Mg4OSe3 (R3m) | GGA-PBEsol | volume: 22 Å³ per atom
In₂AlP₂Sb (I4̄m2), ε_biax = +1.5% in the (001) plane | PET-MAD-S 1.6 (machine-learned potential) | volume: 27 Å³ per atom
SrCd₃F₈ (Pm3̄m), P = 8 GPa | GGA-PBEsol | volume: 13 Å³ per atom
ordered In₀.₄Ga₀.₂Al₀.₄As (Imm2) | LDA | volume: 24 Å³ per atom
Na₂Pt (P6₃/mmc), ε_biax = +1% in the (101̄0) plane | MACE-MPA-0 (machine-learned potential) | volume: 22 Å³ per atom
MgLu₂TiO₆ (P4/mmm) | GGA-PBEsol | volume: 11 Å³ per atom
MgCdZnTe₃ (P3m1) | SevenNet-l3i5 (machine-learned potential) | volume: 33 Å³ per atom
Zr2TaC3 (I4/mmm) | GGA-PBE | volume: 12 Å³ per atom